First-principles data

According to GGA-PBE, B2 KCl(110) surface (16.3 Å thick film) has a mean distance to the nearest neighbour of 3.294 Å, a distance between the film's outermost nuclei of 13.57 Å and a shortest distance between two atoms of 3.258 Å.
At the rev-vdW-DF2 level, a 2D form of monoclinic SnCdCl$_{4}$ (#12) (2-layer) shows a mean distance to the nearest neighbour of 2.699 Å, a height between the outermost atoms of 8.800 Å and a mean spacing of the layers of 5.784 Å.
At the GGA-PBE level, tetragonal ordered Sc$_{0.5}$Al$_{0.5}$N(110) surface (#123) (6.5 Å thick film) shows a mean distance to the nearest neighbour of 2.077 Å, a distance between the film's outermost nuclei of 4.411 Å and a shortest distance between two atoms of 1.964 Å.
At the GGA-PBEsol level, hexagonal AgAu(11$\bar{2}$0) surface (#187) (10.1 Å thick film) shows a mean distance to the nearest neighbour of 2.783 Å, a distance between the film's outermost nuclei of 8.526 Å and a shortest distance between two atoms of 2.728 Å.
According to GGA-PBEsol, trigonal Co$_{2}$Mn(0001) surface (#164) (6.0 Å thick film) (remark: doubtful) has a mean distance to the nearest neighbour of 2.360 Å, a distance between the film's outermost nuclei of 3.808 Å and a shortest distance between two atoms of 2.360 Å.
According to GGA-PBE, the (111) surface of cubic BaCl2 (Fm-3m) (8.5 Å film) has a mean distance to the nearest neighbour of 3.167 Å, a distance between the film's outermost nuclei of 6.433 Å and a shortest distance between two atoms of 3.143 Å.
According to GGA-PBEsol, trigonal AlGa$_{3}$SrBa(11$\bar{2}$0) surface (#156) (6.6 Å thick film) has a mean distance to the nearest neighbour of 2.827 Å, a distance between the film's outermost nuclei of 4.607 Å and a shortest distance between two atoms of 2.557 Å.
At the GGA-PBE level, ilmenite-type MgSiO$_{3}$(0001) surface (18.3 Å thick film) shows a mean distance to the nearest neighbour of 1.826 Å, a distance between the film's outermost nuclei of 16.58 Å and a shortest distance between two atoms of 1.760 Å.
At the GGA-PBEsol level, bcc In(110) surface (7.9 Å thick film) shows a mean distance to the nearest neighbour of 3.209 Å, a distance between the film's outermost nuclei of 5.244 Å and a shortest distance between two atoms of 3.209 Å.
At the GGA-PBEsol level, rhombohedral Al$_{2}$NP(10$\bar{1}$0) surface (#166) (4.5 Å thick film) shows a mean distance to the nearest neighbour of 2.056 Å, a distance between the film's outermost nuclei of 5.084 Å and a shortest distance between two atoms of 1.815 Å.
According to GGA-PBEsol, a (111) film of Ag (about 9 Å thick, with Fe for the outermost Ag) has a mean distance to the nearest neighbour of 2.710 Å, a height between the outermost atoms of 6.643 Å and a distance from a replaced site to the nearest atom of the rest of the film of 2.710 Å.
According to LDA, trigonal In$_{3}$NAs$_{2}$(11$\bar{2}$0) surface (#156) (4.0 Å thick film) has a mean distance to the nearest neighbour of 2.308 Å, a distance between the film's outermost nuclei of 3.023 Å and a shortest distance between two atoms of 2.051 Å.
At the GGA-PBE level, a (110) surface slab of Co (~8 Å thick, outermost Co replaced by Ir) shows a mean distance to the nearest neighbour of 2.482 Å, a height between the outermost atoms of 6.367 Å and a distance from a replaced site to the nearest atom of the rest of the film of 2.512 Å.
According to GGA-PBE, rhombohedral NiRu(10$\bar{1}$0) surface (#166) (5.3 Å thick film) has a mean distance to the nearest neighbour of 2.502 Å, a distance between the film's outermost nuclei of 4.381 Å and a shortest distance between two atoms of 2.433 Å.
At the GGA-PBE level, rhombohedral VScC$_{2}$(11$\bar{2}$0) surface (#166) (6.1 Å thick film) shows a mean distance to the nearest neighbour of 1.987 Å, a distance between the film's outermost nuclei of 4.777 Å and a shortest distance between two atoms of 1.889 Å.
At the rev-vdW-DF2 level, a sheet of BiCrS2Br2 (Pmm2) (1 layer) shows a mean distance to the nearest neighbour of 2.589 Å, a height between the outermost atoms of 6.346 Å, a lattice constant a of 3.745 Å and a lattice constant b of 5.112 Å.